Computed values

With GGA-PBE, we obtain for YFe4B4 (P42/n) a formation energy of -0.49 eV/atom.
Calculations on AlN₃Ti₄ (P6₃/mmc) with GGA-PBE yield a formation energy of -1.47 eV/atom.
Calculations on Hf₂ReTc₃ (R-3m) with r²SCAN yield a formation energy of -0.37 eV/atom.
Calculations on double perovskite MoO₆Sr₂Ti (Fm-3m) with HSE yield a formation energy of -2.84 eV/atom.
With HSE, we obtain for RbCu2Cl3 (Cmc21) a formation energy of -1.14 eV/atom.
Calculations on KSbF6 (R-3) with PBE0 yield a formation energy of -2.67 eV/atom.
Calculations on scheelite-type BaMoO₄ (I4₁/a) with r²SCAN yield a formation energy of -2.76 eV/atom. Experimentally, it has a formation enthalpy of -373.8 kcal/mol (298 K).
Calculations on Ni₃O₄ (Cmmm) with HSE yield a formation energy of -1.20 eV/atom.